Al₃GaN₄ (010) surface (Cm), 7.8 Å thick | GGA-PBE (remark: doubtful: it includes the strain energy of another functional's geometry) | surface energy: 2.11 J/m²
AgCo₂NaO₄ (010) surface (C2/m), 5.7 Å thick | r²SCAN (remark: doubtful: it includes the strain energy of another functional's geometry) | surface energy: 1.68 J/m²
Cl₂H₄MnO₂ (C2/m) | RPBE | largest spin moment on one atom: 4.443 μB
In₂SSe (R3m), sheet, 1L nanosheet | PBE+D3(BJ) | computed band gap: 1.72 eV
cubic cesium lead tribromide | r²SCAN | lattice constant a: 5.935 Å | density: 4.604 g/cm³ | mean distance to the nearest neighbour: 3.214 Å | mean distance from Br to its 2 nearest neighbours: 2.968 Å [observed: a = 5.874 Å (perovskite, high-temperature form); CsPbBr3 (orthorhombic, Pnma): density 4.86 g/cm³]
NbS₈Ta₃ (Pmm2), V_{Ta}× center (site 1 of 3), 24-atom simulation cell, with respect to the elemental phases | PBE+D3(BJ) | formation energy: 5.85 eV
CdCl₄Zn (C2/m), sheet, number of layers: 2 | PBE+D3(BJ) | ionization potential: 7.81 eV
CaCdF4 (Pmmn), (100) surface, 5.8 Å film | PBEsol+D3 | surface energy: 0.91 J/m²
C₂TiZr (Pmmn) | PET-OMAD-S (machine-learned potential) | shear modulus (Hill average): 157.2 GPa | Young's modulus (Hill average): 384.0 GPa | Poisson's ratio (Hill average): 0.221 | longitudinal speed of sound in a polycrystal: 8.576 km/s | transverse speed of sound in a polycrystal: 5.132 km/s | elastic Debye temperature: 752.5 K
CGeSi₂ (P3m1), V_{Ge}× center (site 2 of 2), periodic cell with 32 atoms | GGA-PBEsol | density of states within about 0.4 eV of the Fermi level: 0.163 states/eV per atom
fluorite-type cobalt disilicide (110) surface, 3.8 Å thick | SevenNet-0 (machine-learned potential) | surface energy: 1.21 J/m²
GeSb₂SnTe₅ (010) surface (Cm), 12.4 Å thick | GGA-PBE | mean distance to the nearest neighbour: 2.840 Å | distance between the film's outermost nuclei: 10.15 Å | shortest distance between two atoms: 2.768 Å
AlAs₂Ga (11-20) surface (R3m), 10.0 Å thick | BLYP (remark: doubtful: it includes the strain energy of another functional's geometry) | surface energy: 0.53 J/m²
CoFe₂Rh (Fm-3m) | MACE-MPA-0 (machine-learned potential) | formation energy: -0.03 eV per atom
ZnGeN₂ (zinc germanium nitride) (R-3m), V_{Zn}× center, periodic cell with 28 atoms | r²SCAN (remark: doubtful: the moment doesn't fit the electron count, so bands are partly filled on this k-mesh) | net spin moment of the cell: 1.124 μB | largest spin moment on one atom: 0.067 μB
SSeZn₂ (010) surface (Cm), 9.7 Å thick | LDA | electron affinity: 3.55 eV